First-principles data

amorphous ZrSiO$_{4}$ network, reaction Si-O + H2 → Si-H + H-O of one molecule with one Si-O bond, reacting bond Si–O, d = 1.61 Å, one site picked for a low TS, attacked Si: 4 O neighbours, leaving O: 1 Si, 1 Zr neighbours at 126° to the bond, initial state with the molecule next to it by r²SCAN+rVV10 (remark: a learned potential made the glass) → Bader charge on Si at the site of attack 3.23 e, Bader charge of the leaving oxygen -1.47 e, net atomic charge of the molecule's attacking H from Bader analysis -0.01 e, Bader charge of the transferred hydrogen 0.01 e
hafnia (HfO$_{2}$) in Pca2$_{1}$, Al incorporated on the Hf sublattice, total spin moment of 2 μB in the +1 charge state and 1 μB in the 0 charge state by hybrid DFT (HSE06) (remark: the same atoms are lower as another defect; such barriers missed their lab check, and real ones can be far lower) → classical hole trapping barrier from configuration-coordinate potential energy curves, defect charge 0 before capture 0.10 eV
silanol-terminated SiO$_{2}$ (α-cristobalite, (101) face) with 4.9 single ≡Si–OH sites per nm², Cl atom (in C2H5Cl3W; bonded to W; accepting an H bond from O; one of 3 alike) of the adsorbed product of the step O-WCl4* + BEt3 → O-WEtCl3* + BEt2Cl (earlier: WCl5 binds at O-H and loses Cl as HCl), coverage 0.61 × 10¹⁴ cm⁻² by HSE06 ΔSCF on r²SCAN+rVV10 geometries (remark: not checked against measurements; the product may have lower forms) → Cl 2p3/2 BE shift (reference: Cl attached to H in HCl vapor) -2.57 eV
bare wurtzite ZnO(10-10), ordered monolayer of the phosphonic acid C11H26NO3P (R-PO(OH)2 → RPO3H* + H*, R = 11-aminoundecyl, H* on a surface anion) by r²SCAN+rVV10 on rev-vdW-DF2 geometries (remark: not checked against measurements; a small difference, which magnifies errors; at one density or more, a proton has passed between the heads, so the equation gives their average form) → ΔE$_{rxn}$ per additional molecule for a coverage change from 2.98 to 3.98 nm⁻² (exothermic if negative) -3.2 eV
wurtzite GaN in P63mc, In on Ga's site next to interstitial N, net spin 1 μB at charge +2 and 2 μB at charge +1 by hybrid DFT (HSE06) (remark: the pair isn't bound at some charges; such values missed their lab check) → relaxation energy in charge state +2, from the equilibrium geometry of charge state +1 0.80 eV, Huang–Rhys factor S for relaxation in charge state +2 from the geometry of charge state +1 22, effective vibrational quantum ħΩ at charge +2 along the generalized coordinate Q between charge states +2 and +1 32 meV, relaxation energy in charge state +1, from the equilibrium geometry of charge state +2 1.03 eV, Huang–Rhys factor S for relaxation in charge state +1 from the geometry of charge state +2 25, effective vibrational quantum ħΩ at charge +1 along the generalized coordinate Q between charge states +2 and +1 39 meV
amorphous In-Ga-O with In:Ga = 1:2, In atom (with a share of the trapped electrons; neighbours O at 2.09, 2.13, 2.17 and 2.32 Å; nearest metal Ga at 2.59 Å; 1.65 Å from the defect) at an O vacancy (charge 0; the missing O was bonded to 3 In and 1 Ga; nearest metals In at 1.7 Å, Ga at 2.1 Å, In at 2.3 Å, In at 2.4 Å and Ga at 3.0 Å) by HSE06 on r²SCAN geometries (remark: such values missed their lab check, which had only other elements; a learned potential made the glass) → C_Q (e²qQ/h) of ¹¹⁵In -259 MHz, electric-field-gradient (EFG) asymmetry η 0.41
Bi_W substitutional defect in amorphous Ni$_{55}$W$_{45}$, average over sites by DFT (r2SCAN) (remark: not checked against measurements; a learned potential made the glass; only 1 site gave a value; sites were chosen for an easy hop of the host's atom) → dopant–vacancy pair binding energy, adjacent W vacancy, positive if attractive 1.17 eV
HZO (HfZrO$_{4}$) in Pc, C–W defect pair (C$_{O}$–W$_{Hf}$), polar orthorhombic phase, Hf and Zr in alternate (001) planes, charge 0, on the O site with 2 Hf at 2.04 to 2.13 Å and 1 Zr at 2.17 Å, atom: Hf with 6 O at 2.04 to 2.24 Å and 1 C at 2.28 Å, 2.3 Å from the defect by PBEsol ΔSCF on r²SCAN geometries (remark: such values missed their lab check, which had only other elements; the frozen core may make Hf's shifts 10 to 20% too large) → ΔBE(Hf 4f) vs. defect-free bulk -0.24 eV